Calculated properties

| crystal | symmetry | functional | states at the Fermi level [per eV per atom] |
|---|---|---|---|
| Pt2RhMg | P4/mmm | r²SCAN | 0.67 |
| AuCu6Ni | P4/mmm | r²SCAN | 0.27 |
| ZnPdIrLa2 | P4/nmm | r²SCAN | 0.46 |
| PtRh3 | C2/m | r²SCAN | 1.40 |
| Ga2ZnIr2 | P4/mbm | r²SCAN | 0.26 |
| La2CuN2 | I4/mmm | r²SCAN | 0.30 |
| SnCuEr | P63/mmc | r²SCAN | 0.28 |
| GaCo8Fe4Ge3 | R-3m | r²SCAN | 0.16 |
| La2Pd3PtSb4 | P-4m2 | r²SCAN | 0.35 |
| CuNi4Co | P4/mmm | r²SCAN | 1.18 |
| AgTc2Ti3 | P4/mmm | r²SCAN | 0.71 |
| In2BaAs | P4mm | r²SCAN+rVV10 | 0.22 |
| Al4Sc3 | Immm | r²SCAN | 0.51 |
| Ru4YP3 | P4/mmm | r²SCAN | 0.53 |
| AlNi3Y3 | Cmcm | r²SCAN | 0.76 |
| Al5CuIrSr | Imm2 | r²SCAN | 0.27 |